Computed values

[HSE06 hybrid DFT] t-ZrO2:Ni (P42/nmc) with 3.12% Ni on the cation sublattice and 1.56% charge-compensating V_O on the O sublattice, stress-free, one quasi-random Zr31NiO63 cell (remark: not checked against measurements): mean optical permittivity = 4.71
[r2SCAN meta-GGA] Cu diffusion along the Σ5 (310)[001] symmetric tilt grain boundary in fcc Au (remark: this method missed its lab check): activation energy including any defect formation (along [001]) = 0.66 eV
[r2SCAN+rVV10] a-Si2N2O with coverages of 1.7 nm⁻² for NH2, 3.4 nm⁻² for OH and 3.4 nm⁻² for NH, etch step (*NH)(*O)SiF2 + HCl(g) → (*O)SiClF2···*NH2 (HCl adding across the Si-N back bond; once the site has reacted with 1 HF), at the Si that starts bonded to F at 1.58, F at 1.60, O at 1.62 and N at 1.68 Å, 1.18 nm² cell (remark: its edge-sharing tetrahedra may be unusually reactive; one patch of a glass that a learned potential made; one site of one small amorphous model; other bonds change too; the surface is metastable, as it has a lower form): change in the cell's outward dipole (with the products adsorbed, from the surface before the step) = -0.63 e Å
[r2SCAN+rVV10] polar orthorhombic (Pca21) ZrO2 with La on 6.25% of the cation sites and compensating vacancies on 1.56% of the O sites, (111) film at 0% biaxial strain, one quasi-random Zr30La2O63 cell: density = 6.035 g/cm³, effective polar phonon frequency = 291 cm-1
[HSE06 on r2SCAN geometries] In-Ga-Zn oxide (amorphous, 4:2:3 metal atomic ratio), O atom (bonded to 1 In and 3 Zn at 1.93 to 2.25 Å), defect-free, quenched sample 6 (remark: such values missed their lab check; a learned potential made the glass; the sign means little, as η is near 1): quadrupole coupling C_Q of ¹⁷O = 2.21 MHz
[ωB97X-D3(BJ)] gaseous WO2Cl⁺, singlet, cation of: chlorodioxotungsten: W-O distance (center to ligand) = 1.665 Å, W-Cl distance = 2.191 Å, Cl-W-O angle = 107 degrees, O-W-O angle = 105 degrees
[ωB97M-V//ωB97X-D3(BJ)] the gas-phase ion-pair formation e⁻ + AsO2H → As(O)H⁺ (rearranged) + O⁻ + e⁻ (remark: not checked against measurements; unsure, as CCSD(T) disagrees): thermochemical threshold energy at 0 K = 10.02 eV
[LC-ωPBE-D3(BJ)/SMD//B3LYP-D4] the aqueous cleavage of the Si-Cl bond of Si(OSiH3)3-Cl (a cluster model of SiO2 with leftover Cl) by HF, 3 further explicit waters, etchant at 1 mol/L, direct path with no adduct (remark: this method missed its lab check): Gibbs energy of the reactant complex relative to the separated reactants (25 °C) = 38.9 kJ/mol, Gibbs energy of the transition state relative to the separated reactants (Si-F forms, Si-Cl breaks and H transfer, 25 °C) = 55.2 kJ/mol, Gibbs energy of the product complex relative to the separated reactants (25 °C) = -14.1 kJ/mol
[PBE0-D3(BJ)//ωB97X-D3(BJ)] gas-phase ion-pair formation e⁻ + SiCl3(NMe2) → SiCl3⁻ + NMe2⁺ + e⁻ (remark: not checked against measurements; a ground state's spin is unsure; the ion is taken intact, though it has a lower isomer): thermochemical threshold energy at 0 K = 9.83 eV
[transition-state theory on optB88-vdW//r2SCAN+rVV10] Ru(0001) (clean surface), RuO4 adsorbed on a full inhibitor layer of trimethoxy(propyl)silane (bound by Si(nPr)(OMe)3 → SiC6H15O3* + ½ H2; 1.9 per nm²), less one molecule per cell,, 1.57 nm² cell, gas at 10 Pa (remark: not checked against measurements; its electronic state is in doubt; with estimated vibrations): log10 of the equilibrium fractional coverage by the intact molecule, ignoring reactions (250 °C) = 0.0
[ωB97M-V//PBE0-D3(BJ) in PySCF] gas-phase reaction SiHCl3 → SiCl3 + H (remark: not checked against measurements): reaction enthalpy at 298 K = 388.1 kJ/mol
[HISS] O-vacancy defect close to the Al2O3-on-GaAs(001) interface (GaAs termination: Ga), 2.5 Å into the amorphous Al2O3 from interface 1, the upper cation-terminated (001) face of GaAs against Al2O3, total charge +1, reaction: H in the O vacancy → the vacancy + H on a nearby anion (remark: one path at one site in one model; not checked against measurements): forward barrier = 2.06 eV, reverse barrier = 0.26 eV, reaction energy (final less initial state) = 1.80 eV